Simulation summary

Within r2SCAN+rVV10, Cu2SnTe3 (space group Imm2) is found to have a σ_abs/V for a small spherical nanoparticle in water at λ = 400–700 nm of 10 μm²/μm³ and a σ_abs/V for a small spherical nanoparticle in water at λ = 700–1350 nm of 5.9 μm²/μm³.
Within DFT-r2SCAN, TaNi3Se4 (space group P-43m) is found to have a plasma frequency of 1.32 eV, a Fermi-surface rms average of v_F of 2.21 ×10⁵ m/s, a ρ_0λ product of 67.0 ×10⁻¹⁶ Ω m² and a spin polarisation of the current of -100 %.
Ni3ZnGa3 (space group R-3m) was studied in DFT-r2SCAN, where its n(Ga 4p) per atom summed over filled states equals 2.5 and its occupied Ga 4p band center relative to the Fermi level equals -4.26 eV.
Within DFT-r2SCAN, ordered Hf0.5Ti0.5O2 (space group P1) is found to have an average Hf Bader charge of 2.74 e, an average Ti Bader charge of 2.37 e and an average O Bader charge of -1.28 e.
Y2CuAl3 (space group P6_3/mmc) was studied in DFT-r2SCAN, where its single-crystal elastic constant C11 equals 177 GPa, its single-crystal elastic constant C12 equals 48.7 GPa, its single-crystal elastic constant C13 equals 38.6 GPa, its single-crystal elastic constant C33 equals 170 GPa and its single-crystal elastic constant C44 equals 54.4 GPa.
Within DFT-r2SCAN, NiPdZnAl (space group P4mm) is found to have an interband part of Im ε(ω) at a photon energy of 0.5 eV of 65, an interband part of Im ε(ω) at a photon energy of 0.75 eV of 21, an interband part of Im ε(ω) at a photon energy of 1 eV of 13, an interband part of Im ε(ω) at a photon energy of 1.25 eV of 7.3, an interband part of Im ε(ω) at a photon energy of 1.5 eV of 7.5 and an interband part of Im ε(ω) at a photon energy of 2 eV of 8.6.
Within r2SCAN+rVV10, Na3Tl3CaI8 (space group R-3m) is found to have a volume per atom of 39.2 A^3/atom.
Mg3GaSn2 (space group C2/c) was studied in DFT-r2SCAN, where its spectral extent of optical hyperbolicity equals 0.00 eV and its average imaginary part of the interband relative permittivity (800–2500 nm) equals 55.
Within r2SCAN+rVV10, AuVO4 (space group Cc) is found to have a hole effective mass m_h* at 4° from [100] of 1.2 m0, a hole mass along the b-axis of 4.6 m0 and a m_h at 4° to the (001) plane normal of 7.6 m0.
Within DFT-r2SCAN, Nb5B2S2 (space group Cmce) is found to have an unsigned quadrupole coupling constant (QCC) of S of 6.52 MHz and a highest pure quadrupole resonance frequency of sulfur of 3.49 MHz.
BiSc8S4 (space group I4/m) was studied in DFT-r2SCAN, where its n(Bi 6s) per atom summed over filled states equals 1.7, its occupied Bi 6s band center relative to the Fermi level equals -11.49 eV, its n(Bi 6p) per atom summed over filled states equals 3.9, its occupied Bi 6p band center relative to the Fermi level equals -3.17 eV, its n(Sc 3d) per atom summed over filled states equals 2.0 and its occupied Sc 3d band center relative to the Fermi level equals -2.09 eV.
Within DFT-r2SCAN, Ba5Ga5Ge (space group P-6m2) is found to have an interband part of Im ε(ω) at a photon energy of 0.5 eV of 7.9, an interband part of Im ε(ω) at a photon energy of 0.75 eV of 16, an interband part of Im ε(ω) at a photon energy of 1 eV of 20, an interband part of Im ε(ω) at a photon energy of 1.25 eV of 28, an interband part of Im ε(ω) at a photon energy of 1.5 eV of 20 and an interband part of Im ε(ω) at a photon energy of 2 eV of 20.